Calculated properties

formula & symmetry & functional & result \\
\hline
LaZrIr$_2$Zn & I$\bar{4}$m2, no. 119 & r2SCAN meta-GGA & unscreened free-carrier plasma energy ħω_p 3.47 eV; lowest-energy plasmon 14.02 eV; fraction of incident sunlight absorbed by an opaque specimen 44 %; fraction of daylight transmitted by a 10-nm-thick film 19 %; hyperbolic bandwidth 0.00 eV; interband ε$_2$ averaged over 800–2500 nm 37 \\
Ca$_2$Ag$_3$Al$_4$Sn & P$\bar{4}$m2, no. 115 & r2SCAN meta-GGA & unscreened free-carrier plasma energy ħω_p 5.12 eV; minimum principal-axis bare plasma energy ħω_p,min 4.26 eV; lowest-energy plasmon 12.34 eV; fraction of incident sunlight absorbed by an opaque specimen 37 %; fraction of daylight transmitted by a 10-nm-thick film 22 %; hyperbolic bandwidth 0.00 eV \\
CaYPd & I4mm & r2SCAN meta-GGA & unscreened free-carrier plasma energy ħω_p 4.30 eV; minimum principal-axis bare plasma energy ħω_p,min 4.25 eV; lowest-energy plasmon 10.06 eV; plasmonic FOM (−Re ε/Im ε) at 633 nm 0.96; fraction of incident sunlight absorbed by an opaque specimen 39 %; fraction of daylight transmitted by a 10-nm-thick film 50 % \\
CaNiIn & C2/m, no. 12 & r2SCAN meta-GGA & unscreened free-carrier plasma energy ħω_p 3.82 eV; minimum principal-axis bare plasma energy ħω_p,min 2.71 eV; lowest-energy plasmon 11.27 eV; plasmonic FOM (−Re ε/Im ε) at 633 nm 0.41; fraction of incident sunlight absorbed by an opaque specimen 40 %; fraction of daylight transmitted by a 10-nm-thick film 34 % \\
SrAlSi & I4$_1$md, no. 109 & r2SCAN meta-GGA & unscreened free-carrier plasma energy ħω_p 3.75 eV; minimum principal-axis bare plasma energy ħω_p,min 3.34 eV; lowest-energy plasmon 13.00 eV; fraction of incident sunlight absorbed by an opaque specimen 56 %; fraction of daylight transmitted by a 10-nm-thick film 40 %; hyperbolic bandwidth 0.00 eV \\
Sr$_3$Pd$_3$In & Cmcm, no. 63 & r2SCAN meta-GGA & unscreened free-carrier plasma energy ħω_p 2.82 eV; minimum principal-axis bare plasma energy ħω_p,min 1.94 eV; lowest-energy plasmon 6.92 eV; plasmonic FOM (−Re ε/Im ε) at 633 nm 0.51; fraction of incident sunlight absorbed by an opaque specimen 40 %; fraction of daylight transmitted by a 10-nm-thick film 45 % \\
CaPdZn3 & Cmcm & r2SCAN meta-GGA & unscreened free-carrier plasma energy ħω_p 4.72 eV; minimum principal-axis bare plasma energy ħω_p,min 4.07 eV; lowest-energy plasmon 11.38 eV; plasmonic FOM (−Re ε/Im ε) at 633 nm 0.91; fraction of incident sunlight absorbed by an opaque specimen 28 %; fraction of daylight transmitted by a 10-nm-thick film 33 % \\
Ta$_6$MoOs & I4/mmm, no. 139 & r2SCAN meta-GGA & unscreened free-carrier plasma energy ħω_p 6.34 eV; minimum principal-axis bare plasma energy ħω_p,min 5.20 eV; lowest-energy plasmon 23.42 eV; plasmonic FOM (−Re ε/Im ε) at 633 nm 0.07; fraction of incident sunlight absorbed by an opaque specimen 39 %; fraction of daylight transmitted by a 10-nm-thick film 23 % \\
Pt$_2$BiTe & P$\bar{3}$m1, no. 164 & r2SCAN+rVV10 & unscreened free-carrier plasma energy ħω_p 4.19 eV; minimum principal-axis bare plasma energy ħω_p,min 3.02 eV; lowest-energy plasmon 15.66 eV; plasmonic FOM (−Re ε/Im ε) at 633 nm 0.27; fraction of incident sunlight absorbed by an opaque specimen 38 %; fraction of daylight transmitted by a 10-nm-thick film 21 % \\
YCu$_4$Zn & F$\bar{4}$3m, no. 216 & r2SCAN meta-GGA & unscreened free-carrier plasma energy ħω_p 4.67 eV; lowest-energy plasmon 13.10 eV; plasmonic FOM (−Re ε/Im ε) at 633 nm 0.44; fraction of incident sunlight absorbed by an opaque specimen 38 %; fraction of daylight transmitted by a 10-nm-thick film 23 %; interband ε$_2$ averaged over 800–2500 nm 33 \\
SrIrSi & P2$_1$3, no. 198 & r2SCAN meta-GGA & unscreened free-carrier plasma energy ħω_p 3.52 eV; lowest-energy plasmon 13.90 eV; fraction of incident sunlight absorbed by an opaque specimen 49 %; fraction of daylight transmitted by a 10-nm-thick film 26 %; interband ε$_2$ averaged over 800–2500 nm 16 \\
BaAg$_3$In$_2$ & Cmcm, no. 63 & r2SCAN meta-GGA & unscreened free-carrier plasma energy ħω_p 3.51 eV; minimum principal-axis bare plasma energy ħω_p,min 2.90 eV; lowest-energy plasmon 8.99 eV; plasmonic FOM (−Re ε/Im ε) at 633 nm 0.45; fraction of incident sunlight absorbed by an opaque specimen 37 %; fraction of daylight transmitted by a 10-nm-thick film 30 % \\
MnFe6P4 & P-6m2 & r2SCAN meta-GGA & unscreened free-carrier plasma energy ħω_p 3.08 eV; minimum principal-axis bare plasma energy ħω_p,min 2.63 eV; lowest-energy plasmon 22.17 eV; fraction of incident sunlight absorbed by an opaque specimen 44 %; fraction of daylight transmitted by a 10-nm-thick film 23 %; hyperbolic bandwidth 0.00 eV \\
ZrTi$_2$Al$_4$ & I4/mmm, no. 139 & r2SCAN meta-GGA & unscreened free-carrier plasma energy ħω_p 3.14 eV; lowest-energy plasmon 16.29 eV; fraction of incident sunlight absorbed by an opaque specimen 47 %; fraction of daylight transmitted by a 10-nm-thick film 26 %; interband ε$_2$ averaged over 800–2500 nm 30 \\
VRuIrAl & F$\bar{4}$3m, no. 216 & r2SCAN meta-GGA & unscreened free-carrier plasma energy ħω_p 2.28 eV; lowest-energy plasmon 20.35 eV; fraction of incident sunlight absorbed by an opaque specimen 46 %; fraction of daylight transmitted by a 10-nm-thick film 12 %; interband ε$_2$ averaged over 800–2500 nm 15 \\
HfZr3C2Sb2 & P3m1 & r2SCAN meta-GGA & unscreened free-carrier plasma energy ħω_p 4.85 eV; minimum principal-axis bare plasma energy ħω_p,min 3.84 eV; lowest-energy plasmon 18.37 eV; plasmonic FOM (−Re ε/Im ε) at 633 nm 0.29; fraction of incident sunlight absorbed by an opaque specimen 43 %; fraction of daylight transmitted by a 10-nm-thick film 33 % \\
barium digermanide (BaGe$_2$) & P$\bar{3}$m1, no. 164 & r2SCAN meta-GGA & unscreened free-carrier plasma energy ħω_p 1.62 eV; minimum principal-axis bare plasma energy ħω_p,min 1.04 eV; lowest-energy plasmon 11.07 eV; fraction of incident sunlight absorbed by an opaque specimen 55 %; fraction of daylight transmitted by a 10-nm-thick film 26 %; hyperbolic bandwidth 0.00 eV \\
Mg$_8$Pt & I4/mmm, no. 139 & r2SCAN meta-GGA & unscreened free-carrier plasma energy ħω_p 6.02 eV; minimum principal-axis bare plasma energy ħω_p,min 5.76 eV; lowest-energy plasmon 11.55 eV; plasmonic FOM (−Re ε/Im ε) at 633 nm 1.2; fraction of incident sunlight absorbed by an opaque specimen 20 %; fraction of daylight transmitted by a 10-nm-thick film 19 % \\
YTi$_2$Ir$_3$ & P4/mmm, no. 123 & r2SCAN meta-GGA & unscreened free-carrier plasma energy ħω_p 2.52 eV; minimum principal-axis bare plasma energy ħω_p,min 1.92 eV; lowest-energy plasmon 12.82 eV; fraction of incident sunlight absorbed by an opaque specimen 44 %; fraction of daylight transmitted by a 10-nm-thick film 17 %; hyperbolic bandwidth 0.00 eV \\
CaAg$_5$In$_2$ & Immm, no. 71 & r2SCAN meta-GGA & unscreened free-carrier plasma energy ħω_p 5.98 eV; minimum principal-axis bare plasma energy ħω_p,min 5.80 eV; lowest-energy plasmon 8.06 eV; plasmonic FOM (−Re ε/Im ε) at 633 nm 1.8; fraction of incident sunlight absorbed by an opaque specimen 23 %; fraction of daylight transmitted by a 10-nm-thick film 40 % \\
Sc$_2$HfNbN$_4$ & P2/m, no. 10 & r2SCAN meta-GGA & unscreened free-carrier plasma energy ħω_p 5.83 eV; minimum principal-axis bare plasma energy ħω_p,min 5.00 eV; lowest-energy plasmon 2.62 eV; transparency window width above the plasmon energy 0.00 eV; plasmonic FOM (−Re ε/Im ε) at 633 nm 1.7; fraction of incident sunlight absorbed by an opaque specimen 34 % \\
La3Ni2In3 & C2/m & r2SCAN meta-GGA & unscreened free-carrier plasma energy ħω_p 2.12 eV; minimum principal-axis bare plasma energy ħω_p,min 1.74 eV; lowest-energy plasmon 12.01 eV; plasmonic FOM (−Re ε/Im ε) at 633 nm 0.08; fraction of incident sunlight absorbed by an opaque specimen 43 %; fraction of daylight transmitted by a 10-nm-thick film 24 % \\
Sn$_3$P$_4$ & C2/m, no. 12 & r2SCAN meta-GGA & unscreened free-carrier plasma energy ħω_p 4.77 eV; minimum principal-axis bare plasma energy ħω_p,min 1.99 eV; lowest-energy plasmon 16.37 eV; fraction of incident sunlight absorbed by an opaque specimen 47 %; fraction of daylight transmitted by a 10-nm-thick film 23 %; hyperbolic bandwidth 0.47 eV \\
Sr$_2$TiRh$_4$As$_3$ & P$\bar{4}$m2, no. 115 & r2SCAN meta-GGA & unscreened free-carrier plasma energy ħω_p 2.51 eV; minimum principal-axis bare plasma energy ħω_p,min 1.87 eV; lowest-energy plasmon 14.86 eV; fraction of incident sunlight absorbed by an opaque specimen 50 %; fraction of daylight transmitted by a 10-nm-thick film 28 %; hyperbolic bandwidth 0.00 eV \\